Formula	System	Functional	Remark	Result
Ca/Zr co-doped SrTiO$_{3}$ perovskite (4 Ca replacing Sr and 4 Zr replacing Ti per 8 f.u.)	SG P1, 1 SQS cell, unstressed	DD-PBE0 on r²SCAN+rVV10 geometries	not checked against measurements	computed band gap 4.53 eV
a single Mo adatom at a B step (with a triangular microfacet) of Co(0001)	-	transition-state theory on r²SCAN+rVV10 with RPBE's prefactor	this method missed its lab check on barriers; the prefactor is assumed, and may be tenfold off; only a scale, as the barrier is under 3 kT	step-down rate per path via exchange with a step-edge atom at 250 °C 3.6e+11 s⁻¹; step-down rate per path via exchange with a step-edge atom at 400 °C 5.9e+11 s⁻¹
aqueous conversion of [La(C10H12N2O8)(H2O)3]⁻ (roughly capped square antiprismatic, singlet, ligand bound by 2 amine N and 4 carboxyl O) to [La(C10H12N2O8)]⁻ (octahedral, singlet, ligand bound by 2 amine N and 4 carboxyl O)	balanced by liquid water; ligand, in any protonation state: ethylenediaminetetraacetate	PBE0-D3(BJ)/SMD//B3LYP-D4 with no outer waters	not checked against measurements	standard Gibbs energy difference (products − reactants) at 25 °C -14.3 kJ/mol
a-InZnO (In:Zn = 2:1)	O atom (bonded to 3 In; 3.25 Å from the defect) at interstitial H (charge -1; as a hydroxyl; nearest metals Zn at 2.5 Å, Zn at 2.6 Å, In at 2.7 Å, In at 2.8 Å and In at 2.9 Å)	r2SCAN	such values missed their lab check; a learned potential made the glass; metals trap two of the electrons, and in HSE06 such forms are almost never as stable as charge +1; includes a lasting rearrangement of the glass	C_Q (e²qQ/h) of ¹⁷O 3.66 MHz; η$_{Q}$ 0.62
phosphorus incorporated on the aluminum sublattice at the Σ5 (210) symmetric tilt grain boundary about [001] in CsCl-type NiAl	segregant areal density 5.45 nm^-2	LAK + Landauer transport	the same calculation in r2SCAN missed its lab check on pure metals' clean boundaries; may not be converged	added area-specific resistance vs. the undoped boundary 0.168 fΩ m²; area-specific resistance 1.02 fΩ m²; ⟨R⟩, average electron reflection probability 50.8 %; ballistic Landauer conductance per unit area 0.4988 ×10¹⁵ S/m²
hydroxylated α-Al$_{2}$O$_{3}$(0001) (15.3 bridging OH/nm²)	C atom (in a molecule with no bond to the surface; bonded to H, O and C) of intact adsorbed benzaldehyde, θ = 0.73 nm⁻²	r²SCAN+rVV10	-	d(C–H) 1.11 Å; d(C–O) 1.22 Å; carbon–carbon bond length 1.47 Å; height along the surface normal, measured from the adsorbate-free slab's topmost heavy atom 2.6 Å
reaction AlH2(Cp)* → AlH(Cp)* + H* on Al-terminated Ni2Al3(10-11)	-	RPBE//rev-vdW-DF2	an adsorbate's ring lies on the surface, and has nearly left its metal; the top lies below the separated reactants or products	barrier height from the adsorbed reactant to the transition state -0.15 eV
loss of one H atom from adsorbed CH$_{3}$CH$_{2}$I to the Mo(110) surface, leaving CH$_{3}$CHI* and H*, at a CO precoverage of 10.7 per nm²	periodic surface cell of 1.12 square nanometres	harmonic transition-state theory on optB88-vdW//rev-vdW-DF2	the same calculation in rev-vdW-DF2 missed its lab check on clean surfaces' barriers; the layer rearranges into a higher form than its reference, and a lower one may exist; an adsorbed state may be short-lived	log10 of the reverse reaction rate per site in s⁻¹ at unit coverages and 300 °C 7.9